Within DFT (r2SCAN), an O atom (bonded to 1 In and 3 Zn; 3.13 Å from the defect) at an O vacancy holding one H (charge -1; as H on metal; the missing O was bonded to 2 In and 2 Zn; nearest metals Zn at 1.8 Å, Zn at 1.9 Å, In at 2.4 Å, In at 3.1 Å and Zn at 3.5 Å) in amorphous oxide with a metal composition of In:Ga:Zn = 2:1:3 (remark: such values missed their lab check; a learned potential made the glass; the structure isn't a minimum in HSE06; it may ionize in a larger cell; metals trap two of the electrons, and in HSE06 such forms are almost never as stable as charge +1) is found to have an electric quadrupole coupling constant C_Q of the O-17 nucleus of -1.87 MHz and a quadrupolar asymmetry of 0.89.
Within ωB97X-D3(BJ), the transition state of the gas-phase ligand exchange Ti(N(CH3)2)3Cp + AlCl3 → Ti(N(CH3)2)2CpCl + Al(N(CH3)2)Cl2 (singlet-state reaction) is found to have a r(Ti–N) for the bond being broken of 3.07 Å, a bond order (Mayer) of the Ti–N bond undergoing cleavage of 0.12, a r(Al–Cl) for the bond being broken of 2.25 Å, a bond order (Mayer) of the Al–Cl bond undergoing cleavage of 0.67, an interatomic distance R(Ti-Cl) of the incipient bond of 2.49 Å and a MBO(Ti···Cl) for the bond being formed of 0.62.
the gas-phase dissociative ionization e⁻ + PH2(hmds) → PH(hmds)⁺ + H + 2 e⁻ (hmds: bis(trimethylsilyl)amido) was studied in r2SCAN-D4//ωB97X-D3(BJ) (remark: not checked against measurements), where its thermochemical threshold E_th(0 K) equals 9.55 eV.
The ligand transfer F* + GaCl3 → Cl* + GaFCl2, which hands Cl to a top Al atom (originally bonded to 2 O and 2 F) on fluorinated α-Al₂O₃(0001) with 10.2 F/nm² (1.37 nm² supercell) was studied in ωB97M-V//r2SCAN+rVV10 (remark: not checked against measurements; the starting site has a lower form), where its adsorption energy of the unreacted molecule (negative = exothermic) equals -1.12 eV, its reaction energy ΔE = E(separated products) − E(separated reactants) equals 0.54 eV, its reaction energy from the separated reactants to the adsorbed products, before desorption equals -0.91 eV and its ΔE_des of the gaseous product equals 1.45 eV.
Within r2SCAN+rVV10, the reaction O-H* + AlCl3 → O-AlCl2* + HCl (first ligand exchange) on hydroxylated m-HfO₂(-111) slab carrying 2.3 terminal OH, 2.3 bridging OH and 2.3 H₂O per square nanometre (cell area 1.31 nm²) is found to have a top of the slab's occupied states referenced to vacuum before the step of -6.56 eV and a vacuum-referenced LUMO level of the slab prior to the reaction of -1.74 eV.
The vacancy–silver complex (v_{O}–Ag_{Zn}) in ZnO (zinc monoxide) (net magnetization 1 μB (q = 0), 0 μB (q = -1)) was studied in HSE06 + one-dimensional multiphonon theory (remark: one charge is never the lowest (negative U); from an extrapolated curve; other routes probably dominate; such values missed their lab check badly, and real capture can be far faster), where its σ_p(T = 300 K) for direct multiphonon capture of a hole at a defect of charge -1 equals 5.3e-19 cm², its σ_p(T = 150 K) for direct multiphonon capture of a hole at a defect of charge -1 equals 1.9e-19 cm², its σ_p(T = 450 K) for direct multiphonon capture of a hole at a defect of charge -1 equals 1.6e-18 cm², its hole capture coefficient C_p at 300 K by direct multiphonon capture, initial charge state -1 equals 4.8e-12 cm³/s and its apparent activation energy E_σ for hole capture at charge -1, from the cross-section near 300 K equals 0.06 eV.
The Ge-C pair (Ge on Si's site and C off-centre on a vacant Ni site) in NiSi (space group Pnma) (MnP type structure, 96-site supercell, 3.04 Å apart, on lattice sites 2.39 Å apart, sharing no host neighbours, C beside 4 Si and 1 Ni) was studied in DFT (r2SCAN) (remark: not checked against measurements; may include binding to the vacancy beside C), where its E_bind (> 0 attractive, < 0 repulsive) equals 0.142 eV.
The reaction O-AlMeCl* + O3 → O-AlCl(CH2-OOOH)* (oxidant's insertion; following O-H* + AlMe2Cl → O-AlMeCl* + CH4; the grafted Al is bonded to one O and one OH of the surface) on silanol-terminated SiO₂(101) in the α-cristobalite structure, α_OH = 4.9 OH/nm² (single silanols only) (1.63 nm² supercell) was studied in r2SCAN+rVV10 (remark: not checked against measurements; one determinant describes ozone poorly; the saddle may be that of another motion), where its activation barrier from the adsorbed state equals 0.45 eV, its ΔE_TS with reactants at infinite separation as reference equals 0.03 eV, its activation energy of the reverse reaction equals 2.19 eV and its E_a,overall (largest energy increase from any state to a later one) equals 0.45 eV.
Within harmonic transition-state theory on r2SCAN+rVV10//rev-vdW-DF2, the reaction HfCp2(NH)* → HfCp2* + NH* on Hf/N-terminated HfN(100) (remark: the same calculation in rev-vdW-DF2 missed its lab check on barriers; the barrier may be far too high, as the path may not begin at the reactant's lowest pose) is found to have a log10 k_b (s⁻¹ per site, unit coverages) at 300 °C of 6.9.
Within rev-vdW-DF2//r2SCAN+rVV10, the reaction Hf(NMe2)2* + F* + Ga(NMe2)3(g) → Hf(NMe2)3* + GaF(NMe2)2(g) at a top Hf atom (originally bonded to 6 F) on (-111)-oriented HfF₄ surface (1.78 nm² supercell) (remark: not checked against measurements; a state may be metastable) is found to have a reaction energy for uptake of the ligand of 0.46 eV.
2H-WS2 (P63/mmc) with Fe on 4.17% of the W sites (7.7×10²⁰ cm⁻³) (bulk layered crystal, periodic array of neutral dopants, at the undoped r2SCAN+rVV10 lattice, site symmetry -6m2, no spin-orbit coupling) was studied in TASK on r2SCAN+rVV10 geometries (remark: not checked against measurements; another form is close in energy, and other methods may prefer it; the valence band edge is ill-defined), where its band center of the lowest minority-spin Fe d-derived CB state above the valence-band maximum equals 1.54 eV, its bottom of the lowest-lying minority-spin iron d band in the conduction band above the valence-band edge equals 1.23 eV, its top of the lowest Fe d level in the minority-spin channel of the conduction band above the valence band maximum equals 1.78 eV, its filling of the lowest minority-spin Fe d level in the conduction band equals 0.0 % and its share on Fe of the lowest minority-spin Fe d level in the conduction band equals 54 %.
An O atom (of a hydroxyl; neighbours Zn at 1.96 Å (which has 4 O), Ga at 2.12 Å (5 O), In at 2.52 Å (6 O); H at 0.961 Å; 0.96 Å from the defect) at interstitial H (charge -1; as a hydroxyl; nearest metals Ga at 2.4 Å, Zn at 2.4 Å, Ga at 2.5 Å, Ga at 2.5 Å and In at 2.8 Å) in amorphous oxide with a metal composition of In:Ga:Zn = 1:4:1 was studied in LAK on r2SCAN geometries (remark: such values missed their lab check; a learned potential made the glass; metals trap two of the electrons, and in HSE06 such forms are almost never as stable as charge +1), where its electric quadrupole coupling constant C_Q of the O-17 nucleus equals -6.89 MHz and its quadrupolar asymmetry equals 0.75.